Calculated properties

r2SCAN meta-GGA predicts that Zn₂Pd₉V [P4/mmm] has a heat of formation of -0.33 eV atom⁻¹.
r2SCAN+rVV10 gives La₃SbN [P6₃/mmc] an absorption cross section per unit volume of a small sphere in water from 400 to 700 nm of 17 μm²/μm³ and an absorption cross section per unit volume of a small sphere in water from 700 to 1350 nm of 11 μm²/μm³.
r2SCAN meta-GGA predicts that Pd5CuZn6 [Cmmm] has an absorptive part ε2 of the interband dielectric function averaged from 800 to 2500 nm of 19.
r2SCAN+rVV10 predicts that C₆H₉IS₃ [P1̄] has a slope of Eg versus pressure of -20.3 meV/GPa, a computed dE_g/d ln V of 0.21 eV, a computed volume deformation potential of the minimum direct band gap of 0.07 eV and a B of 10.1 GPa.